- NF3 adsorbed on bare Ru(0001), coverage 0.99 per nm², intact: r2SCAN+rVV10 (remark: at best metastable, as a reacted form is lower in r2SCAN+rVV10) E_def(surface) 0.12 eV, deformation energy of the adsorbate 0.06 eV, adsorbate-surface interaction energy E_int at the adsorbed geometry -0.81 eV, nonlocal dispersion component of E_ads -0.28 eV, change in zero-point energy upon adsorption -0.02 eV, highest harmonic wavenumber of the adsorbate 699 cm^-1
- 4H-CSi (P6_3mc), B(C), 4H, C(k) site, neutral charge state, 1 unpaired electron, directionally averaged: HSE06 (partly with r2SCAN force constants) + T-matrix and Boltzmann transport (remark: the same calculation in r2SCAN missed its lab check; leaves out scattering by the defect's spin or reorientation; rough, as it's largely extrapolated to long waves; rough, as its electronic state depends on the k-points; the force constants are rough) kL (300 K, defect conc. 1e21 cm⁻³) 62.4 W/mK
- gas-phase dissociation GaMe(vinyl) → GaMe + C2H3: B2GP-PLYP-D3(BJ)//ωB97X-D3(BJ) (remark: not checked against measurements) D_0 1.80 eV
- ZnInGaO4 (R3m), Zr on In's site, ordered model, charge +1, no free-carrier scattering, 1e20 defects/cm³, 300 K, relaxation-time approximation: r2SCAN + T-matrix and Boltzmann transport (remark: this method missed its lab check on dopants that give free carriers; the defect's scattering is probably a little low; the change in the bonds probably reaches beyond the atoms calculated; the real, disordered material conducts heat much less well) frequency at which the cumulative κL reaches 50% of its total 1.7 THz, phonon mean free path Λ corresponding to a normalized cumulative thermal conductivity of 50% 200 nm
- B2CrTa2 (P4/mbm), crystal structure from r2SCAN: LAK + Boltzmann transport with a constant mean free path (remark: the same calculation in r2SCAN missed its lab check) apparent carrier concentration from the magnitude of the mean Hall coefficient at 295 K 1.77 ×10²² cm⁻³, Hall mobility per nm of mean free path at 295 K 1.21 cm² V⁻¹ s⁻¹
- clean Si(001)-2×1, reaction GeCl2(g) → GeCl2* (addition to dangling bonds; the Ge atom bridges the two sites) at neighbouring atoms of two dimers in one row (bare Ge and bare Ge), 2.36 nm² cell: HSE06-D3(BJ)//r2SCAN+rVV10 (remark: not checked against measurements; a state with two lone dangling bonds may have a lower, spin-polarized form) E(product) − E(separated reactants) -1.71 eV
- gaseous TaCl4(NMe2): PBE0-D3(BJ) total dipole moment 4.58 D, highest occupied molecular orbital (HOMO) energy -8.09 eV, theoretical H-L gap 5.13 eV, zero point energy 229.5 kJ mol⁻¹, absolute entropy at 298 K (standard state) 477 J/(mol K), harmonic frequency of the mode with the highest IR intensity 365 cm^-1
- aqueous complexation reaction [Au(NH3)3(H2O)]3+ + NH3 = [Au(NH3)4]3+ + H2O: PBE0-D3(BJ)/SMD//B3LYP-D4 with 12 explicit outer waters (remark: the same calculation in ωB97M-V/SMD missed its lab check; the method's mean absolute error on like measurements is 2.2 log units) log K for binding at 25 °C 8.6
- Si–Cl bond cleavage in SiH3-Cl by F⁻ in aqueous solution, 1 M etchant, 3 more waters treated explicitly, associative channel: ωB97M-V/SMD//B3LYP-D4 (remark: this method missed its lab check) electronic energy ΔE of the prereaction complex referenced to the free reactants -15.3 kJ mol⁻¹, electronic energy of the intermediate adduct with respect to the isolated reactants -90.1 kJ mol⁻¹, electronic energy of the exit-channel complex relative to the separated-reactant asymptote -104.5 kJ mol⁻¹
- the reaction SiHCH2CHCH2* → SiCH2CHCH2* + H* on Si-terminated NiSi2(111): optB88-vdW//rev-vdW-DF2 (remark: not checked against measurements) reaction energy with each species adsorbed separately 0.12 eV
- wurtzite ZnO co-doped with Li (4.17% of cation sites) and Y (4.17% of cation sites), relaxed lattice parameters and positions (zero stress), one Zn44Li2Y2O48 SQS, no configurational averaging: HSE (remark: not checked against measurements) a-axis lattice constant 3.271 Å, cell length c 5.214 Å
- amorphous indium gallium zinc oxide (In:Ga:Zn = 10:1:1 in atomic ratio) with interstitial fluorine, at a site where it rests at charge -1 as a fluoride ion, with F bonded to In at 2.24 Å, Zn at 2.40 Å, In at 2.51 Å, In at 2.64 Å, Fermi level at the conduction band minimum, against ½F2: DD-PBE0 (remark: a learned potential made the glass; not checked against measurements; one site in one model) formation energy in charge state -1 -3.45 eV
- interstitial O near the interface of amorphous HfO2 on amorphous InGaZn4O7, 7.1 Å into the amorphous InGaZn4O7 from interface 1, bonded to 1 In + 1 O + 1 Zn at charge 0, bonded to 1 Ga + 1 In + 1 Zn at charge -2: HISS (remark: one site in one model; a metastable level in HSE06; the glass itself may hold the carrier; the defect moves or rebonds away from this site; the same calculation in HSE06 missed its lab check) defect level (0/-1) above EV of a-InGaZn4O7 2.65 eV
- bare W(110) as against amorphous SiO2 with 4.1 × 10¹⁴ OH/cm², initial uptake of bis(cyclopentadienyl)dimethylhafnium after the inhibitor acetic acid (100 Pa; a layer with a one-molecule gap in each cell wherever it stays), 10 Pa precursor partial pressure: transition-state theory on rev-vdW-DF2//r2SCAN+rVV10 (no better than guessing on published processes) (remark: this method missed its lab check on sticking probabilities; first steps on ideal surfaces, not a film's selectivity; one patch of a glass that a learned potential made; the slab has a lower form; this approach missed its lab check on selectivity; uptake on SiO2 may be too low; uptake on W(110) may be too low) lg of the substrate-to-substrate uptake rate ratio, W(110) divided by SiO2, T = 150 °C -44.7
- Ag at the Σ9 (221)[1-10] symmetric tilt grain boundary in bcc Mo, one solute atom per 0.89 nm²: GGA-PBEsol (remark: only its sign in r2SCAN was checked against measurements) Rice-Wang strengthening energy per solute atom (positive = strengthening, negative = embrittling), solute in its most stable site on either fracture surface -1.38 eV
- Mg + Tl system (two neutral atoms in free space), lowest state found, impact parameter b = 0, vs. Ecm: scalar-relativistic CCSD(T) (remark: not checked against measurements; lacks spin-orbit coupling, which matters here) minimum internuclear distance at a collision energy of 1 eV 2.248 Å, minimum internuclear distance at a collision energy of 3 eV 1.997 Å, minimum internuclear distance at a collision energy of 10 eV 1.662 Å, minimum internuclear distance at a collision energy of 30 eV 1.353 Å, minimum internuclear distance at a collision energy of 100 eV 1.058 Å, minimum internuclear distance at a collision energy of 300 eV 0.807 Å